Computed values

Task: estimate the r2SCAN+rVV10 result for a surface O atom (bonded to 3 Hf, and to Ga of the adsorbate; 3.2 Å below the adsorbate-free surface's top heavy atom) beside intact adsorbed GaMe3 on non-crystalline HfO2 carrying 6.7 fluorine atoms per nm² of surface (adsorption density 0.84 nm⁻²) (remark: one small patch, and a learned potential made the glass; the surface is metastable, as it has a lower form).
Answer: minimum O–Hf bond length 2.13 Å, largest bond length d(O–Hf) 2.20 Å and O–Ga bond length to the adsorbate 2.12 Å